At the HSE06-D3(BJ)//r2SCAN+rVV10 level, the etch step (*Ge)2(*GeH)Ge(OH) + H2O(g) + NH3(g) → (*Ge)2Ge(OH)2 + *GeH2 + NH3(g) (H2O breaking the Ge-Ge dimer bond, with NH3 as the proton's relay) on (2×1)-reconstructed Ge(100) surface with each dimer atom capped by a single H (1.28 nm² surface cell) (remark: its k-points omit Γ, so the gap may be too wide; other bonds change too) shows a computed electronic gap of the thin product slab (surface states included, no gas-phase products present) of 1.83 eV, a vacuum-aligned highest occupied level of the product slab, free of gaseous products of -4.98 eV and a slab LUMO energy vs. vacuum after reaction, with any gas-phase product removed of -3.15 eV. According to LC-ωPBE-D3(BJ)/SMD//B3LYP-D4, HO2⁻ attack on the Ti-N bond of TiF3-NHTi(OH)3 in water, with the O-O bond of HO2⁻ kept intact (cluster model of an oxidised Ti nitride surface) (pathway with the entering group first bound to the metal, at 1 M etchant with 3 more explicit waters) (remark: this method missed its lab check; the change with temperature is unreliable; the metal has fewer neighbors than in many solids, so may react far more easily than its film; the metal may hold too few waters; ωB97M-V's barriers on metals are below measured ones; forms with a further bridge, which can be much lower, were left out) has a log₁₀(k_TST/s⁻¹) per bond (80 °C, [etchant] = 1 M) of 8.5. According to DD-r2SCAN, a N vacancy defect neighboring a Hf dopant on a Si site (v_{N}–Hf_{Si}) in β-Si3N4 (N sublattice position coordinated by 3 Si atoms, mean separation 1.74 Å, total spin magnetization 0 μB (charge state -1), 1 μB (charge state -2), metastable state of the -1 defect) (remark: such barriers missed their lab check, and real ones can be far lower) has a classical barrier for electron capture at charge state -1 (configuration-coordinate diagram) of 0.52 eV and a Marcus barrier for electron capture in charge state -1 of 0.47 eV. According to DD-PBE0 on r2SCAN geometries, a single interstitial Rh atom in a-As2Se3 (charge q = -1, EF − E_VBM = Eg/2, mean of the per-cell minimum-energy sites) (remark: not checked against measurements; a learned potential made the glass; the guest binds to a flaw of the glass in some cells) has a solution energy relative to a free Rh atom of -5.78 eV. At the DFT-r2SCAN level, α-Ga2O3 (R-3c) with Hf/(Hf+Ga) = 6.25% (2.6×10²¹ cm⁻³) (regularly spaced neutral dopants, constrained to the pristine r2SCAN cell) (remark: not checked against measurements) shows a mean stress-free linear lattice strain of 1.148 %, a fractional change in the c lattice constant if the supercell were relaxed of 1.102 %, an in-plane lattice strain (⊥ c) on relaxing the cell of 1.171 %, a linear lattice strain per unit dopant concentration of 4.43 Å3 and a computed strain-induced band-gap shift (dopant lattice strain only) of -0.386 eV. According to LAK with a full core hole on r2SCAN geometries, an O atom (neighbours In at 2.09 Å (which has 4 O), In at 2.13 Å (4 O), In at 2.26 Å (6 O), In at 2.34 Å (6 O); 2.61 Å from the defect) at an O vacancy (charge +2; the missing O was bonded to 3 In and 1 Zn; nearest metals Zn at 2.5 Å, In at 2.6 Å, In at 2.7 Å, In at 2.7 Å and In at 3.0 Å) in amorphous indium-zinc oxide (5:1 In:Zn) (remark: such values missed their lab check; a learned potential made the glass) has a change in oxygen K-edge X-ray absorption onset energy from that of the same atom without the defect of -0.47 eV and a shift in the center of gravity of the O K-edge absorption relative to the same atom without the defect of -0.22 eV. At the RPBE//rev-vdW-DF2 level, the reaction 2 Ni(acac)2(g) + 7 AlH3(N(CH3)3)(g) → Ni2Al3(s) + 4 AlH2(acac)(g) + 7 N(CH3)3(g) + 13/2 H2(g) (acac: acetylacetonate) (remark: this method missed its lab check, putting depositions too far uphill) shows a reaction energy from total electronic energies of -9.40 eV, a ΔG_rxn (200 °C, each gas at 1 bar) of -15.11 eV, a ΔG_rxn (300 °C, each gas at 1 bar) of -16.20 eV and a ΔG_rxn (400 °C, each gas at 1 bar) of -17.29 eV. At the rev-vdW-DF2 level, the band of the Si-H stretch of SiH bonded to three Si (4 modes per cell) beside the reacting site before the step BCl3(g) → BCl2* + Cl* (at two bonded surface atoms (bare Si and bare Si)) on Si(110) slab with H atoms on the remaining surface sites (cell area 1.3 nm²) (remark: not checked against measurements) shows an absolute IR intensity A per cell (E-field perpendicular to the surface) of 37 km/mol. According to DFT-r2SCAN, a Zn atom (neighbours O at 1.89, 1.96, 2.00 and 2.08 Å; nearest metal Ga at 2.83 Å) in amorphous gallium-zinc oxide (5:1 Ga:Zn) (undefected host, quenched structure no. 8) (remark: not checked against measurements; a learned potential made the glass) has an initial-state Zn 1s core-level shift (CLS) from the mean Zn binding energy in the defect-free film of 0.40 eV. According to r2SCAN+rVV10, a gain peak (mostly the bend of OH bonded to Ga) in the infrared difference spectrum (after less before, reacting groups only, field normal to the surface, 20 cm-1 line width) of the step O-SnMe3* + H2O → O-SnMe2(OH)* + CH4 (earlier: SnMe4 binds at O-H and loses Me as CH4) on amorphous InGaZnO4 with 6.9 OH per nm² (1.2 nm² cell) (remark: not checked against measurements; one small patch, and a learned potential made the glass; the product may have lower forms) has a per-cell gain in infrared absorption intensity, given as that of one equally tall line of 10 km/mol. At the DFT-r2SCAN level, fcc Ir Σ11 (113)[1-10] symmetric tilt grain boundary containing Pd solute (substitutional at the most compressed Ir site, one solute per 0.86 nm²) (remark: this method missed its lab check) shows a segregation energy from substitutional solution in bulk iridium (negative when the solute is bound) of -0.02 eV. At the DFT-HSE06 level, W on Al's site in α-Al2O3 in R-3c (net spin 1 μB at charge +2 and 2 μB at charge +1) (remark: a lower state was found; such values missed their lab check) shows an emission linewidth at 0 K for electron capture by the +2 charge state of 0.76 eV and a full width at half maximum of the emission band at 0 K for hole capture at charge +1 of 0.71 eV. According to r2SCAN on r2SCAN+rVV10 geometries, an N atom (in C6H18HfN3; bonded to 2 C and Hf) of the adsorbed product of the step Hf(NMe2)4 → Hf(NMe2)3* + NMe2* on bare Ta(110) surface (surface coverage 0.81 nm⁻²) (remark: the product may have lower forms) has a N Bader charge (ground state) of -1.30 e. According to r2SCAN+rVV10//rev-vdW-DF2, N(CH3)2-precovered (2.7 nm⁻²), Si-terminated CoSi2(111) with adsorbed Co(CO)4 (surface cell area 1.12 nm²) (remark: the same calculation in rev-vdW-DF2 missed its lab check on clean surfaces) has a binding energy to the surface (negative if bound) of -2.12 eV and a change in adsorption energy relative to the clean surface (positive = weaker binding) of -0.05 eV. According to DFT-r2SCAN, a Zn atom (with a share of the trapped electrons; neighbours O at 1.87 and 2.02 Å; nearest metal Zn at 2.44 Å; 3.09 Å from the defect) at interstitial H (charge -1; as a hydroxyl; nearest metals Zn at 2.4 Å, Zn at 2.5 Å, Zn at 2.5 Å, Zn at 2.8 Å and Zn at 3.1 Å) in amorphous gallium-zinc oxide (1:5 Ga:Zn) (remark: not checked against measurements; a learned potential made the glass; it may ionize in a larger cell; metals trap two of the electrons, and in HSE06 such forms are almost never as stable as charge +1; without the cell's charged background, about 0.2 eV higher per unit of positive charge; with the core hole its sign may differ) has an initial-state Zn 1s core-level shift (CLS) from the mean Zn binding energy in the defect-free film of 0.39 eV and a Zn 1s binding energy shift in the initial-state approximation, relative to the same atom without the defect of 0.43 eV. At the harmonic transition-state theory on RPBE//rev-vdW-DF2 level, the bond scission of adsorbed AlBr2 that gives AlBr* and Br* on tungsten (110) (remark: a bond is so stretched that an adsorbate may be little more than its pieces) shows a log10 of the rate constant of the forward reaction in s⁻¹ at 200 °C of 12.2, a log10 of the rate constant of the forward reaction in s⁻¹ at 300 °C of 12.2 and a log10 of the rate constant of the forward reaction in s⁻¹ at 400 °C of 12.2. According to r2SCAN+rVV10, a surface Hf atom (bonded to 6 O, and to I of the adsorbate; 3.1 Å below the adsorbate-free surface's top heavy atom) beside intact adsorbed TiI4 on amorphous HfO2 surface with OH at an areal density of 6.7 nm⁻² (surface coverage 0.84 nm⁻²) (remark: one small patch, and a learned potential made the glass) has a min. Hf-O bond distance of 2.03 Å, a maximum bond distance r_max(Hf–O) of 2.22 Å and a r(Hf_surf–I_ads) of 3.31 Å. At the optB86b-vdW on r2SCAN geometries level, Ir diffusion by exchange with a vacancy in MoN in Pnma (replacing molybdenum, paired with a molybdenum vacancy, with b < c < a) (remark: not checked against measurements; the perfect host can distort, which makes this less sure; activation energies built on it missed their lab check) shows a migration energy along [010] of 3.07 eV, an upper bound on the 3D migration barrier of 3.12 eV and a peak energy of the highest impurity–vacancy exchange step, measured from the most strongly bound impurity–vacancy pair of 1.95 eV. According to DFT-r2SCAN, an O atom (bonded to 1 In, 1 Ga and 1 Zn; 3.62 Å from the defect) at an O vacancy (charge +2; the missing O was bonded to 2 In and 1 Zn; nearest metals Zn at 2.2 Å, In at 2.3 Å, In at 2.4 Å, Zn at 2.7 Å and In at 3.0 Å) in amorphous 3:1:2 indium-gallium-zinc oxide (remark: not checked against measurements; a learned potential made the glass; includes a lasting rearrangement of the glass; without the cell's charged background, about 0.2 eV higher per unit of positive charge; with the core hole its sign may differ) has an initial-state O 1s core-level shift (CLS) from the mean O binding energy in the defect-free film of -0.27 eV and an O 1s binding energy shift in the initial-state approximation, relative to the same atom without the defect of 0.01 eV. According to RPBE, a Si dangling bond (backed by two Si and one O) near the interface of SiO2 on Si(001) under 1.5% biaxial tension (0.7 Å into the Si from interface 2, total charge 0, reaction: Si• + H2 → Si-H + H) (remark: one path at one site in one model; the same calculation in HSE06 missed its lab check) has a reaction energy at infinite separation of reactants and products of 1.41 eV. According to RPBE, diffusion of the interstitial C along the Σ11 (113)[1-10] symmetric tilt grain boundary in L12 Al3Sc (remark: not checked against measurements) has a segregation energy relative to the same defect in bulk Al3Sc (negative = favourable) of -0.37 eV. At the r2SCAN on HSE06 geometries level, the Mg–vacancy pair (v_{C}–Mg_{C}) in C in Fd-3m (charge -1, spin 3/2, about C2h symmetry, nucleus: C with 4 C at 1.50 to 1.55 Å, 1.5 Å from the atom with the most spin, mean of 4 alike) (remark: the ground state is unsure; in a test radical the isotropic part was over 25% off the all-electron value) shows a ¹³C isotropic hyperfine parameter a_iso of -4.13 MHz and an axial component b of the carbon-13 hyperfine tensor (A∥ = a + 2b) of 0.66 MHz. At the DFT-PBEsol level, a single Ru adatom on a pseudomorphic Ru overlayer one atomic layer thick on Pt(111) (remark: not checked against measurements; a lower route may have been missed; the added element's arrangement is assumed) shows an adatom–surface atom exchange barrier, Eex of 1.339 eV. At the DFT-r2SCAN level, an In dopant on a N site (In_{N}) in HfN in Fm-3m shows a net Bader charge of indium of -1.51 e, a local magnetic moment on In of 0 μB, a V_rel of 21.5 Å3 and a minimum In-Hf distance of 2.51 Å.